Q: What does GGA-PBEsol give for β-LiPb (Pm-3m)?
A: The compression modulus is 37 GPa.